First-principles data

Formula	Space group	Case	Functional	Result
Sc2Hf8Sn2N9	R-3m	(0001) surface	r2SCAN	surface energy 0.39 J/m2
orthorhombic PbRb2Te2 (101)	Ibam, #72	-	r2SCAN	ionization potential 3.80 eV